The nitrogen-oxygen pair (N_{Si}–Oᵢ) in diamond cubic Si (space group Fd3̄m, No. 227) (charge +1, Cs symmetry, local vibrational mode: the highest of 3, an asymmetric Si-O-Si stretch) was studied in RPBE at r2SCAN's lattice, where its harmonic vibrational frequency (64-site supercell, single k-point) equals 1058 cm-1.
The band of the bend of OH bonded to Si (the 2nd highest in wavenumber of 3 such; one mode per cell) at the reacting site after the step O-H* + SiMe2(NMe2)2 → O-SiMe2(NMe2)* + HNMe2 on (101)-oriented alpha-cristobalite SiO₂ with 4.9 Q3 Si-OH surface sites per nm² (1.6 nm² per periodic cell) was studied in rev-vdW-DF2 (remark: such values missed their lab check in r2SCAN+rVV10; the product may have lower forms), where its vibrational frequency in the harmonic approximation equals 1042 cm-1.
Within rev-vdW-DF2, the band of the symmetric C-H stretch of CH3 bonded to N (mixed with the C-H stretch of CH3 bonded to N; 2 modes per cell) at the reacting site after the step N-H* + HfCp(NMe2)3 → N-Hf(C5H5)(NMe2)2* + HNMe2 on β-Si3N4(0001) with 6.0 NH2 and 6.0 NH per nm² (1.5 nm² cell) (remark: such values missed their lab check in r2SCAN+rVV10; the product may have lower forms) is found to have a harmonic band position averaged over modes with intensities as weights of 2838 cm-1.
Within rev-vdW-DF2, the band of the wag of CH2 bonded to C and S (mixed with the rock of CH3 bonded to C; one mode per cell) at the reacting site after the step OH* + EtSH → SEt* + H2O on hydroxylated m-HfO₂(1̄11) with 2.3 terminal and 2.3 bridging OH groups per nm² (1.3 nm² per periodic cell) (remark: such values missed their lab check in r2SCAN+rVV10; the product may have lower forms) is found to have a vibrational frequency in the harmonic approximation of 1237 cm-1.
Within rev-vdW-DF2, the band of the umbrella of CH3 bonded to Si (3 modes per cell) at the reacting site after the step O-H* + SiMe3(NMe2) → O-SiMe3* + HNMe2 on hydroxylated α-Al2O3(0001), with 15.3 bridging OH per nm² (1.4 nm² cell) (remark: such values missed their lab check in r2SCAN+rVV10; the product may have lower forms) is found to have a harmonic band position averaged over modes with intensities as weights of 1212 cm-1.